{"compound": "a shorted capacitor of tetragonal (P4mm) PbTiO3 (001) between Pt(001) electrodes", "system": "17 cation planes thick, ending in TiO2, fcc Pt strained to fit the film, abrupt single-domain model, with Zr in place of all the outermost cations at its top interface, polarized away from the top interface", "method": "PBEsol on r²SCAN+rVV10 geometries", "remark": "the same calculation in HSE06 missed its lab check", "electron barrier (interface that the polarization points away from) [eV]": 0.39, "electron barrier (interface that the polarization points toward) [eV]": 0.35, "hole barrier (interface that the polarization points away from) [eV]": 1.31, "hole barrier (interface that the polarization points toward) [eV]": 1.35}
{"compound": "tetragonal (P4mm) BaTiO₃(001) sandwiched between short-circuited Pd(001) electrodes", "system": "film of 16 cation planes, TiO₂ (bottom) and BaO (top) terminations, fcc Pd electrodes coherently strained to the film, sharp interfaces, monodomain, spontaneously switched from P down to P up", "method": "RPBE on r²SCAN+rVV10 geometries", "remark": "the same calculation in HSE06 missed its lab check", "electron barrier (interface that the polarization points away from) [eV]": 0.48, "electron barrier (interface that the polarization points toward) [eV]": 0.62, "hole barrier (interface that the polarization points away from) [eV]": 1.43, "hole barrier (interface that the polarization points toward) [eV]": 1.29}
{"compound": "tetragonal (P4mm) BaTiO₃(001) sandwiched between short-circuited Rh(001) electrodes", "system": "film of 16 cation planes, TiO₂ (bottom) and BaO (top) terminations, fcc Rh electrodes coherently strained to the film, sharp interfaces, monodomain, spontaneously switched from P down to P up", "method": "HSE06 band edges on the r²SCAN+rVV10 line-up", "remark": "this method missed its lab check", "electron barrier (interface that the polarization points away from) [eV]": 0.87, "electron barrier (interface that the polarization points toward) [eV]": 1.19, "hole barrier (interface that the polarization points away from) [eV]": 2.47, "hole barrier (interface that the polarization points toward) [eV]": 2.15}
{"compound": "tetragonal (P4mm) PbTiO₃(001) sandwiched between short-circuited Cr(001) electrodes", "system": "t_FE = 17 cation layers, TiO₂-terminated, BCC Cr strained to the ferroelectric's lattice, sharp interfaces, single domain", "method": "LDA on r²SCAN+rVV10 geometries", "remark": "the same calculation in HSE06 missed its lab check; carriers spilled into the film in r2SCAN+rVV10, so barriers and fields reflect a pinned band edge, not the interface", "electron barrier (interface that the polarization points away from) [eV]": 0.14, "electron barrier (interface that the polarization points toward) [eV]": -0.29, "hole barrier (interface that the polarization points away from) [eV]": 1.45, "hole barrier (interface that the polarization points toward) [eV]": 1.89}
{"compound": "a shorted capacitor of polar (Pca21) HfO2 (111) between V-ended VN(111) electrodes", "system": "6 cation planes thick, rock-salt VN strained to fit the film, abrupt single-domain model, polarization counted from cubic fluorite", "method": "HSE06 band edges on the r²SCAN+rVV10 line-up", "remark": "this method missed its lab check; the electrode is strained by up to 7.3%; an electrode reconstructed", "electron barrier (interface that the polarization points away from) [eV]": 1.78, "electron barrier (interface that the polarization points toward) [eV]": 1.94, "hole barrier (interface that the polarization points away from) [eV]": 4.35, "hole barrier (interface that the polarization points toward) [eV]": 4.18}
{"compound": "short-circuited metal-ferroelectric-metal capacitor of P4mm PbTiO₃(001) with SrO-terminated SrRuO₃(001) as the metal", "system": "17 cation planes thick, ending in TiO2, cubic perovskite SrRuO3 strained to fit the film, abrupt single-domain model, with Zr in place of all the outermost cations at its top interface, polarized toward the top interface", "method": "PBEsol on r²SCAN+rVV10 geometries", "remark": "the same calculation in HSE06 missed its lab check; sensitive to spin; a band edge is near the Fermi level in r2SCAN+rVV10, so carriers may spill into the film", "electron barrier (interface that the polarization points away from) [eV]": 1.39, "electron barrier (interface that the polarization points toward) [eV]": 0.00, "hole barrier (interface that the polarization points away from) [eV]": 0.24, "hole barrier (interface that the polarization points toward) [eV]": 1.62}
{"compound": "a shorted capacitor of wurtzite AlN (0001) between B-ended ZrB2(0001) electrodes", "system": "8 cation planes thick, AlB2-type ZrB2 strained to fit the film, abrupt single-domain model", "method": "r²SCAN+rVV10", "remark": "the same calculation in HSE06 missed its lab check", "electron barrier (interface that the polarization points away from) [eV]": 2.10, "electron barrier (interface that the polarization points toward) [eV]": 3.50, "hole barrier (interface that the polarization points away from) [eV]": 2.87, "hole barrier (interface that the polarization points toward) [eV]": 1.47}
{"compound": "wurtzite-phase Al₀.₆₇Sc₀.₃₃N (0001) layer between two grounded N-terminated VN (111) contacts", "system": "single-domain film of 8 cation layers, zigzag-chain ordering of the minority cation, abrupt interfaces, rocksalt VN coherently strained to the film", "method": "RPBE on r²SCAN+rVV10 geometries", "remark": "the same calculation in HSE06 missed its lab check; an electrode reconstructed; sensitive to spin", "electron barrier (interface that the polarization points away from) [eV]": 2.05, "electron barrier (interface that the polarization points toward) [eV]": 1.99, "hole barrier (interface that the polarization points away from) [eV]": 0.80, "hole barrier (interface that the polarization points toward) [eV]": 0.85}
{"compound": "short-circuited Pt/o-ZrO₂/Pt heterostructure (polar Pca2_1 phase, all layers (111)-oriented)", "system": "6 cation monolayers, single-domain state, abrupt contacts to face-centred cubic Pt strained onto the film, P defined relative to centrosymmetric cubic fluorite", "method": "r²SCAN+rVV10", "remark": "the same calculation in HSE06 missed its lab check", "electron barrier (interface that the polarization points away from) [eV]": 2.27, "electron barrier (interface that the polarization points toward) [eV]": 2.18, "hole barrier (interface that the polarization points away from) [eV]": 2.11, "hole barrier (interface that the polarization points toward) [eV]": 2.20}
{"compound": "orthorhombic (Pca2_1) Hf₀.₅Zr₀.₅O₂(001) ferroelectric capacitor with Ti-terminated TiN(111) electrodes at zero bias", "system": "8 cation planes thick, ordered alloy, at -2% biaxial strain, rock-salt TiN strained to fit the film, abrupt single-domain model, polarization counted from cubic fluorite", "method": "TASK on r²SCAN+rVV10 geometries", "remark": "the same calculation in HSE06 missed its lab check", "electron barrier (interface that the polarization points away from) [eV]": 1.24, "electron barrier (interface that the polarization points toward) [eV]": 0.70, "hole barrier (interface that the polarization points away from) [eV]": 4.09, "hole barrier (interface that the polarization points toward) [eV]": 4.64}
{"compound": "short-circuited CoAl(110)/Hf₀.₅Zr₀.₅O₂(001)/CoAl(110) capacitor with a ferroelectric Pca2_1 film", "system": "8 cation layers, ordered cation arrangement, CsCl-type CoAl pseudomorphic to the film, single ferroelectric domain, abrupt junctions, P relative to centrosymmetric cubic fluorite", "method": "HSE06 band edges on the r²SCAN+rVV10 line-up", "remark": "this method missed its lab check; the electrode is strained by up to 6.9%; sensitive to spin", "electron barrier (interface that the polarization points away from) [eV]": 1.81, "electron barrier (interface that the polarization points toward) [eV]": 2.66, "hole barrier (interface that the polarization points away from) [eV]": 3.98, "hole barrier (interface that the polarization points toward) [eV]": 3.13}
{"compound": "orthorhombic (Pca2_1) Hf₀.₅Zr₀.₅O₂(001) ferroelectric capacitor with Mo(110) electrodes at zero bias", "system": "8-cation-layer monodomain ordered-alloy film, abrupt interfaces, body-centered cubic molybdenum strained to match, cubic fluorite as the polarization reference", "method": "TASK on r²SCAN+rVV10 geometries", "remark": "the same calculation in HSE06 missed its lab check", "electron barrier (interface that the polarization points away from) [eV]": 1.94, "electron barrier (interface that the polarization points toward) [eV]": 1.72, "hole barrier (interface that the polarization points away from) [eV]": 3.40, "hole barrier (interface that the polarization points toward) [eV]": 3.62}